Calculated properties

r2SCAN predicts that a Na atom occupying a Mo lattice site in Mo3Si [Pm-3n] (Δμi ≤ 0 and vacancy E_f ≥ 0 as the only bounds on the rich limits, no limits from other compounds) (remark: not checked against measurements) has a solution energy (Mo-rich, Na from bulk Na) of 3.36 eV and a solution energy (Si-rich, Na from bulk Na) of 2.92 eV. RPBE on r2SCAN geometries predicts that a Zr atom occupying an Al lattice site in Ni2Al3 [P-3m1] (lowest-energy inequivalent site) (remark: not checked against measurements) has a solution energy (against bulk Zr and bulk Al) of 1.04 eV. RPBE on r2SCAN geometries gives a Bi atom occupying a Ni lattice site in NiAl [Pm-3m] (remark: not checked against measurements; may not be converged with the cell's size) a solution energy (against bulk Bi and bulk Ni) of 5.09 eV. PBEsol on r2SCAN geometries predicts that an B atom inserted into amorphous Ti35Al15N50 (initial guess: largest voids, structure relaxed, mean across sites) (remark: not checked against measurements; a learned potential made the glass; the glass settled further at some sites) has a solution energy (against bulk B) of 0.44 eV. RPBE on rescaled r2SCAN geometries gives the bound N–vacancy pair, with the vacancy on the B site, in TiB2 [P6/mmm] (N adjacent to 3 B, relative to the vacancy-free host and N2 gas, pure B as reservoir for the removed B) (remark: not checked against measurements) a solution energy (without zero-point energy) of 3.26 eV and a solution energy (with zero-point energy from r2SCAN) of 3.27 eV. RPBE on r2SCAN geometries predicts that a Rh atom occupying a C lattice site in W2C [P-31m] (lowest-energy inequivalent site) (remark: not checked against measurements) has a solution energy (against bulk Rh and diamond) of 4.18 eV. r2SCAN gives a Fe atom occupying a Si lattice site in TaSi2 [P6222] (remark: not checked against measurements) a solution energy (against bulk Fe and bulk Si) of 1.14 eV. PBEsol on rescaled r2SCAN geometries predicts that a B interstitial defect in MoN [Pnma] (lowest-energy site, B referenced to B2H6 with H2 as by-product) (remark: not checked against measurements; the defect's cell may have distorted, which slightly raises its energy) has a solution energy (without zero-point energy) of 3.55 eV and a solution energy (with zero-point energy from r2SCAN) of 3.24 eV. r2SCAN gives an extra Ir atom in OSG (SiCOH) with a CH3:Si ratio of 1:3 (q = +1, midgap Fermi level, mean over the most stable site in each supercell) (remark: not checked against measurements; the glass is a bond-switching model) a solution energy (against bulk Ir) of 4.56 eV and a solution energy (against a free Ir atom) of -2.55 eV.